We ran r2SCAN meta-GGA on Zn$_{2}$RhZr in Pmmn and found that its 11 component of the elastic stiffness tensor in Voigt notation is 240 GPa, its 12 component of the elastic stiffness tensor in Voigt notation is 109 GPa, its 13 component of the elastic stiffness tensor in Voigt notation is 100 GPa, its 22 component of the elastic stiffness tensor in Voigt notation is 196 GPa, its 23 component of the elastic stiffness tensor in Voigt notation is 116 GPa and its 33 component of the elastic stiffness tensor in Voigt notation is 185 GPa. When Sn$_{4}$In$_{3}$CaBa$_{2}$ in P$\bar{4}$m2 is calculated with r2SCAN meta-GGA (remark: elastically unstable), the 11 component of the elastic stiffness tensor in Voigt notation is 45.5 GPa, the 12 component of the elastic stiffness tensor in Voigt notation is 31.6 GPa, the 13 component of the elastic stiffness tensor in Voigt notation is 32.0 GPa, the 33 component of the elastic stiffness tensor in Voigt notation is 52.2 GPa, the 44 component of the elastic stiffness tensor in Voigt notation is -0.7 GPa and the 66 component of the elastic stiffness tensor in Voigt notation is 15.0 GPa. We ran r2SCAN meta-GGA on CuNa$_{2}$P in Cmcm and found that its 11 component of the elastic stiffness tensor in Voigt notation is 80.0 GPa, its 12 component of the elastic stiffness tensor in Voigt notation is 9.1 GPa, its 13 component of the elastic stiffness tensor in Voigt notation is 7.9 GPa, its 22 component of the elastic stiffness tensor in Voigt notation is 79.6 GPa, its 23 component of the elastic stiffness tensor in Voigt notation is 37.2 GPa and its 33 component of the elastic stiffness tensor in Voigt notation is 74.2 GPa. We ran r2SCAN meta-GGA on CuAg$_{2}$AsS$_{4}$ in I$\bar{4}$ and found that its 11 component of the elastic stiffness tensor in Voigt notation is 83.9 GPa, its 12 component of the elastic stiffness tensor in Voigt notation is 60.3 GPa, its 13 component of the elastic stiffness tensor in Voigt notation is 56.2 GPa, its 33 component of the elastic stiffness tensor in Voigt notation is 71.3 GPa, its 44 component of the elastic stiffness tensor in Voigt notation is 17.3 GPa and its 66 component of the elastic stiffness tensor in Voigt notation is 27.0 GPa.